Formula	Case	Method	Remark	Result
Si(100)-(2×1) with one OH and one H per dimer, all OH on the same side of the dimer row	reaction O-H* + MoO2Cl2 → O-MoO2Cl* + HCl (first ligand exchange), slab model with a 1.18 nm² lateral cell	HSE06-D3(BJ)//r2SCAN+rVV10	not checked against measurements	E_ads before reaction (negative = bound) -1.05 eV; E_rxn (separated products vs. separated reactants) -0.33 eV; energy of reaction from isolated reactants to adsorbed products, before any product desorbs -0.46 eV; ΔE_des of the gaseous product 0.12 eV
amorphous SiO2 with a surface F coverage of 4.1 nm⁻²	etch step (*O)SiF3 + CF2(g) → SiF3-CF2-*O (CF2 inserting into the Si-O back bond; once the site has reacted with 1 HF), at a site with one Si that starts bonded to F at 1.56, F at 1.57, F at 1.57 and O at 1.61 Å, whose 1.61 Å bond breaks, 1.45 nm² cell	r2SCAN+rVV10	not checked against measurements; one patch of a glass that a learned potential made; one site of one small amorphous model; the surface is metastable, as it has a lower form	adsorption energy E_ads before reaction (negative = exothermic) -0.22 eV; product energy minus the sum of the isolated reactant energies -1.10 eV